DFT results

formula; symmetry; system; functional; remark; surface formation energy [J m-2]
InAlO3 (10-10); P63/mmc, #194; slab thickness = 11.3 Å; r2SCAN+rVV10; -; 1.4
FeCrSi2 (001); P21, #4; slab thickness = 4.5 Å; PBEsol; -; 2.5
rock-salt MnO (001); Fm-3m, #225; slab thickness = 13.0 Å; PET-OMat-S (machine-learned potential); not the ground state; 0.5
epsilon-TaN (10-10); P-62m, #189; slab thickness = 12.0 Å; PET-OMat-S (machine-learned potential); -; 2.1
wurtzite GaN; P63mc; (10-10) surface, 11.2 Å film; PBE+D3; doubtful: it includes the strain energy of another functional's geometry; 1.9
Li3AlGa2S3Se3 (010); Cm, #8; slab thickness = 16.5 Å; PBEsol; -; 0.4
ScGaO3; R3c; (11-20) surface, 5.2 Å film; PET-OMAD-S (machine-learned potential); -; 1.3
Ti3CN2 (001); Immm, #71; slab thickness = 18.0 Å; r²SCAN; doubtful: it includes the strain energy of another functional's geometry; 2.8